Within DD-r2SCAN, tantalum at an interstitial site (Ta_i) in monoclinic hafnium(IV) oxide (total magnetic moment 1 μB for q = -2 and 0 μB for q = -3) (remark: one charge is never the lowest (negative U); such values missed their lab check) is found to have a reorganization energy in charge state -2, from the optimized geometry of charge state -3 of 0.71 eV, a Huang–Rhys factor S for relaxation in charge state -2 from the geometry of charge state -3 of 30, an effective phonon energy ħΩ in charge state -2, along the -2/-3 configuration coordinate of 16 meV, a reorganization energy in charge state -3, from the optimized geometry of charge state -2 of 0.96 eV, a Huang–Rhys factor S for relaxation in charge state -3 from the geometry of charge state -2 of 44 and an effective phonon energy ħΩ in charge state -3, along the -2/-3 configuration coordinate of 17 meV. A vacancy of N next to a vacancy of Si in beta-Si3N4 in P63/m (on the N site with 3 Si neighbours at a mean 1.74 Å, net spin 0 μB at charge -1 and 1 μB at charge -2, in a metastable form at charge -2) was studied in DFT-r2SCAN (remark: one charge is never the lowest (negative U); such values missed their lab check), where its reorganization energy in charge state -2, from the optimized geometry of charge state -1 equals 3.07 eV. Within DD-r2SCAN, interstitial N in α-quartz SiO2 in P3221 (net spin 0 μB at charge -1 and 1 μB at charge -2, in a metastable form at charge -1) (remark: a lower electronic state was found; one charge is never the lowest (negative U); such values missed their lab check) is found to have a reorganization energy in charge state -1, from the optimized geometry of charge state -2 of 3.34 eV. A vacancy of Si next to interstitial F in diamond cubic Si in Fd-3m (net spin 1 μB at charge 0 and 2 μB at charge -1) was studied in DFT-r2SCAN (remark: the spin is unsure; such values missed their lab check), where its reorganization energy in charge state 0, from the optimized geometry of charge state -1 equals 0.11 eV, its Huang–Rhys factor S for relaxation in charge state 0 from the geometry of charge state -1 equals 8.9, its effective phonon energy ħΩ in charge state 0, along the 0/-1 configuration coordinate equals 12 meV, its reorganization energy in charge state -1, from the optimized geometry of charge state 0 equals 0.15 eV, its Huang–Rhys factor S for relaxation in charge state -1 from the geometry of charge state 0 equals 11 and its effective phonon energy ħΩ in charge state -1, along the 0/-1 configuration coordinate equals 13 meV.